DFT results

Q: What does ωB97M-V//r2SCAN+rVV10 give for the reaction Hf(NMe2)4 → HfC8H24N4(H)* (in which the surface's O-H bond parts, with what it took from the surface in brackets; Hf(NMe2)4 = tetrakis(dimethylamido)hafnium) at a full inhibitor layer of isopropanol (bound by iPrOH + OH* → C3H7O* + H2O; 5.0 per nm²), less one molecule per cell, on amorphous HfO2 with 6.7 OH per 100 Å² of surface (simulation cell cross-section 1.19 nm²) (remark: not checked against measurements; one patch of a glass that a learned potential made)?
A: The apparent activation energy relative to the separated reactants is 0.23 eV, the ΔE‡ (from the adsorbed state) is 1.04 eV and the final-state energy with products adsorbed, relative to reactants at infinite separation is 0.06 eV.

Task: estimate the r2SCAN+rVV10 result for the reaction Ru(EtCp)(NC4H4) → Ru(EtCp)* + NC4H4* (Ru(EtCp)(NC4H4) = (ethylcyclopentadienyl)(pyrrolyl)ruthenium) on bare TiN(100) (1.16 nm² cell) (remark: this method missed its lab check on barriers; a higher saddle may lie on the way; an approximate top, which may be no true saddle).
Answer: apparent activation energy relative to the separated reactants -0.54 eV